compound & system & theory & remark & result \\
\hline
hydroxylated monoclinic ZrO$_2$(-111) with 4.5 bridging OH nm⁻² & reaction MoCl5 → MoCl4* + Cl* at a full inhibitor layer of butylphosphonic acid (bound by BuPO3H2 + OH* → PC4H10O3* + H2O; 4.5 per nm²), less one molecule per cell,, 1.33 nm² supercell, gas pressure 10 Pa & transition-state theory on HSE06-D3(BJ)//r2SCAN+rVV10 & not checked against measurements; a product has no bond to the surface, and might desorb; a surface atom is drawn up, over an unknown barrier; an unconfirmed saddle; the reference layer relaxed to a lower form; with estimated vibrations & log10 of the net rate per site in s⁻¹, ignoring competing reactions (250 °C) -6.6; log10 of the net rate per site in s⁻¹, ignoring competing reactions (400 °C) -5.2; log10 of the net rate per site in s⁻¹, ignoring competing reactions (550 °C) -4.3 \\
clean tungsten (110) surface & reaction HfCp(NMe2)3 → C11H22HfN3* + H* (by C-H scission; HfCp(NMe2)3 = (cyclopentadienyl)tris(dimethylamido)hafnium) at a full inhibitor layer of thiophene (bound by thiophene → C4H4S*; 2.7 per nm²), less one molecule per cell,, 1.48 nm² supercell, gas pressure 10 Pa & transition-state theory on r2SCAN+rVV10 & not checked against measurements; assumes that the H is carried off; from a constrained structure, not a true saddle; the true top may be higher; with estimated vibrations & log10 of the net rate per site in s⁻¹, ignoring competing reactions (150 °C) 4.1; log10 of the net rate per site in s⁻¹, ignoring competing reactions (250 °C) 3.0; log10 of the net rate per site in s⁻¹, ignoring competing reactions (350 °C) 1.4 \\
amorphous Al$_2$O$_3$ with 7.2 OH/nm² & reaction Ru(tmm)(CO)3 → Ru(tmm)(CO)2* + CO (Ru(tmm)(CO)3 = tricarbonyl(trimethylenemethane)ruthenium), 1.11 nm² supercell, gas pressure 10 Pa & transition-state theory on ωB97M-V//r2SCAN+rVV10 & r2SCAN+rVV10 missed its lab check on sticking probabilities; a lower path may exist; one patch of a glass that a learned potential made; the slab has a lower form & log10 of the net rate per site in s⁻¹, ignoring competing reactions (150 °C) -9.4; log10 of the net rate per site in s⁻¹, ignoring competing reactions (250 °C) -7.7; log10 of the net rate per site in s⁻¹, ignoring competing reactions (350 °C) -6.5; log10 of the net rate per site in s⁻¹, ignoring competing reactions (450 °C) -5.6 \\
amorphous HfO2 with 6.7 OH per nm² & reaction O-H* + HfCl4 → O-HfCl3* + HCl at a full inhibitor layer of 2,2,6,6-tetramethyl-3,5-heptanedione (enol) (bound by Hthd + OH* → C11H19O2* + H2O; 1.7 per nm²), less one molecule per cell,, 1.19 nm² cell, gas at 10 Pa & transition-state theory on optB88-vdW//r2SCAN+rVV10 & not checked against measurements; an unconfirmed saddle; one patch of a glass that a learned potential made; with estimated vibrations & log10 of the net rate per site in s⁻¹, ignoring competing reactions (150 °C) 3.7; log10 of the net rate per site in s⁻¹, ignoring competing reactions (250 °C) 4.1; log10 of the net rate per site in s⁻¹, ignoring competing reactions (350 °C) 4.1 \\
methylated amorphous SiO2 (a model of SiOCH), with 2.8 Si-CH3 and 1.4 OH per nm² & reaction O-H* + Ru(tmm)(CO)3 → O-Ru(CO)3(tmm·H)* (Ru(tmm)(CO)3 = tricarbonyl(trimethylenemethane)ruthenium) at a full inhibitor layer of HCOOH (bound by HCOOH + OH* → CHO2* + H2O; 1.4 per nm²), less one molecule per cell,, 1.45 nm² cell, gas at 10 Pa & transition-state theory on ωB97M-V//r2SCAN+rVV10 & not checked against measurements; one patch of a glass that a learned potential made; the product can fall back, so it assumes a further step that takes 1 s; the slab may have a lower form; with estimated vibrations & log10 of the net rate per site in s⁻¹, ignoring competing reactions (150 °C) -27.3; log10 of the net rate per site in s⁻¹, ignoring competing reactions (250 °C) -24.1; log10 of the net rate per site in s⁻¹, ignoring competing reactions (350 °C) -22.4 \\
bare Ru(0001) & reaction [C4H7O2]* + HfCp(NMe2)3 → NMe2* + [C4H7O2]Hf(C5H5)(NMe2)2* (HfCp(NMe2)3 = (cyclopentadienyl)tris(dimethylamido)hafnium) at a full inhibitor layer of butanoic acid (bound by nPrCOOH → C4H7O2* + ½ H2; 6.3 per nm²), 1.57 nm² cell, gas at 10 Pa & transition-state theory on r2SCAN+rVV10 & not checked against measurements; a surface atom is drawn up, over an unknown barrier; from a constrained structure, not a true saddle; the final products' energy is unknown; with estimated vibrations & log10 of the net rate per site in s⁻¹, ignoring competing reactions (150 °C) -143.1; log10 of the net rate per site in s⁻¹, ignoring competing reactions (250 °C) -117.1; log10 of the net rate per site in s⁻¹, ignoring competing reactions (350 °C) -99.4 \\
amorphous TiO$_2$ with 4.1 OH/nm² & reaction [C6H6N]* + Ru(tmm)(CO)3 → [C6H6N]Ru(tmm)(CO)2* + CO (Ru(tmm)(CO)3 = tricarbonyl(trimethylenemethane)ruthenium) at a full inhibitor layer of aniline (bound by aniline + OH* → C6H6N* + H2O; 2.7 per nm²), less one molecule per cell,, 1.46 nm² supercell, gas pressure 10 Pa & transition-state theory on r2SCAN+rVV10 & not checked against measurements; from a constrained structure, not a true saddle; one patch of a glass that a learned potential made; with estimated vibrations & log10 of the net rate per site in s⁻¹, ignoring competing reactions (150 °C) -15.0; log10 of the net rate per site in s⁻¹, ignoring competing reactions (250 °C) -12.3; log10 of the net rate per site in s⁻¹, ignoring competing reactions (350 °C) -10.5 \\
a-Si$_3$N$_4$ with an areal density of 4.3 per nm² for NH$_2$ and 4.3 per nm² for NH & reaction [CH3O3S]* + Ru(EtCp)2 → EtCp* + [CH3O3S]Ru(EtCp) (Ru(EtCp)2 = bis(ethylcyclopentadienyl)ruthenium) at a full inhibitor layer of methanesulfonic acid (bound by MeSO3H + NH2* → CH3SO3* + NH3; 3.4 per nm²), less one molecule per cell,, 1.16 nm² supercell, gas pressure 10 Pa & transition-state theory on optB88-vdW//r2SCAN+rVV10 & not checked against measurements; from a constrained structure, not a true saddle; its edge-sharing tetrahedra may be unusually reactive; one patch of a glass that a learned potential made; the final products' energy is unknown; the slab has a lower form; with estimated vibrations & log10 of the net rate per site in s⁻¹, ignoring competing reactions (150 °C) -50.6; log10 of the net rate per site in s⁻¹, ignoring competing reactions (250 °C) -41.2; log10 of the net rate per site in s⁻¹, ignoring competing reactions (350 °C) -34.8 \\
Si(100)-(2×1), with one H on each dimer atom & reaction Hf(MeCp)2Me(OMe) → Hf(MeCp)2(OMe)* + Me* (opening one of the surface's Si-Si bonds; Hf(MeCp)2Me(OMe) = methoxo(methyl)bis(methylcyclopentadienyl)hafnium), 1.18 nm² cell, gas at 10 Pa & transition-state theory on r2SCAN+rVV10 & this method missed its lab check on sticking probabilities; from a constrained structure, not a true saddle; the product can fall back, so it assumes a further step that takes 1 s; with estimated vibrations & log10 of the net rate per site in s⁻¹, ignoring competing reactions (150 °C) -11.3; log10 of the net rate per site in s⁻¹, ignoring competing reactions (250 °C) -9.8; log10 of the net rate per site in s⁻¹, ignoring competing reactions (350 °C) -10.3; log10 of the net rate per site in s⁻¹, ignoring competing reactions (450 °C) -10.9 \\
clean molybdenum (110) surface & reaction [C6H5N]H* + MoCp2H2 → [C6H5N]MoH(C5H5)2* + H2 (MoCp2H2 = bis(cyclopentadienyl)dihydridomolybdenum) at a full inhibitor layer of aniline (bound by aniline → C6H6N* + ½ H2; 2.6 per nm²), 1.54 nm² supercell, gas pressure 10 Pa & transition-state theory on rev-vdW-DF2//r2SCAN+rVV10 & not checked against measurements; from a constrained structure, not a true saddle; the final products' energy is unknown; with estimated vibrations & log10 of the net rate per site in s⁻¹, ignoring competing reactions (150 °C) -31.5; log10 of the net rate per site in s⁻¹, ignoring competing reactions (250 °C) -25.7; log10 of the net rate per site in s⁻¹, ignoring competing reactions (350 °C) -21.8 \\
clean TiN (100) facet & reaction SiMe3(NEt2) → SiMe3* + NEt2* (SiMe3(NEt2) = (diethylamino)trimethylsilane), 1.16 nm² supercell, gas pressure 10 Pa & transition-state theory on rev-vdW-DF2//r2SCAN+rVV10 & this method missed its lab check on sticking probabilities; the product can fall back, so it assumes a further step that takes 1 s; with estimated vibrations & log10 of the net rate per site in s⁻¹, ignoring competing reactions (150 °C) -14.0; log10 of the net rate per site in s⁻¹, ignoring competing reactions (250 °C) -14.1; log10 of the net rate per site in s⁻¹, ignoring competing reactions (350 °C) -14.2; log10 of the net rate per site in s⁻¹, ignoring competing reactions (450 °C) -14.2 \\
amorphous Ta$_2$O$_5$ with 4.7 OH/nm² & reaction MoCl5 → MoCl4* + Cl* at a full inhibitor layer of aniline (bound by aniline + OH* → C6H6N* + H2O; 3.9 per nm²), 1.27 nm² supercell, gas pressure 10 Pa & transition-state theory on rev-vdW-DF2//r2SCAN+rVV10 & not checked against measurements; from a constrained structure, not a true saddle; its electronic state is in doubt; one patch of a glass that a learned potential made; other bonds change too; the adsorbed precursor is ionized, so this holds only at about one per cell; the constraint may raise the top; the product can fall back, so it assumes a further step that takes 1 s; the slab has a lower form; with estimated vibrations & log10 of the net rate per site in s⁻¹, ignoring competing reactions (250 °C) -19.8; log10 of the net rate per site in s⁻¹, ignoring competing reactions (400 °C) -18.3; log10 of the net rate per site in s⁻¹, ignoring competing reactions (550 °C) -17.4 \\
a-WO$_3$ with 4.1 OH/nm² (W native oxide model) & reaction Hf(NMe2)4 → HfC8H24N4(H2)* (in which the surface's O-H bond parts, with what it took from the surface in brackets; Hf(NMe2)4 = tetrakis(dimethylamido)hafnium), 1.46 nm² supercell, gas pressure 10 Pa & transition-state theory on r2SCAN+rVV10 & this method missed its lab check on sticking probabilities; no saddle was found; one patch of a glass that a learned potential made; the product can fall back, so it assumes a further step that takes 1 s & log10 of the net rate per site in s⁻¹, ignoring competing reactions (150 °C) 4.1; log10 of the net rate per site in s⁻¹, ignoring competing reactions (250 °C) 4.1; log10 of the net rate per site in s⁻¹, ignoring competing reactions (350 °C) 4.0; log10 of the net rate per site in s⁻¹, ignoring competing reactions (450 °C) 3.5 \\
clean (001) surface of C54-type TiSi$_2$ & reaction C4H10O3P* → C4H10O2P* + O* at a full inhibitor layer of butylphosphonic acid (bound by BuPO3H2 → PC4H10O3* + H*; 3.8 per nm²), 1.57 nm² surface unit cell & transition-state theory on optB88-vdW//r2SCAN+rVV10 & r2SCAN+rVV10 missed its lab check on layers' densities and losses; a higher saddle may lie on the way; faster ways of decomposing weren't searched; the product can fall back, so it assumes a further step that takes 1 s; the products may lie far above their lowest places; the slab has a lower form & log10 of the net rate per site in s⁻¹, ignoring competing reactions (150 °C) -5.4; log10 of the net rate per site in s⁻¹, ignoring competing reactions (250 °C) -2.8; log10 of the net rate per site in s⁻¹, ignoring competing reactions (350 °C) -2.3; log10 of the net rate per site in s⁻¹, ignoring competing reactions (450 °C) -2.0 \\
Cu$_2$O(100) with bridging OH at an areal density of 5.6/nm², standing in for copper's native oxide & reaction Ru(chd)(CO)3 → C9H7O3Ru* + H* (by C-H scission; Ru(chd)(CO)3 = tricarbonyl(1,3-cyclohexadiene)ruthenium), 1.43 nm² supercell, gas pressure 10 Pa & transition-state theory on rev-vdW-DF2//r2SCAN+rVV10 & this method missed its lab check on sticking probabilities; a by-product's leaving isn't counted; a lower path may exist; the product can fall back, so it assumes a further step that takes 1 s; with estimated vibrations & log10 of the net rate per site in s⁻¹, ignoring competing reactions (150 °C) -17.4; log10 of the net rate per site in s⁻¹, ignoring competing reactions (250 °C) -14.5; log10 of the net rate per site in s⁻¹, ignoring competing reactions (350 °C) -13.8; log10 of the net rate per site in s⁻¹, ignoring competing reactions (450 °C) -13.9 \\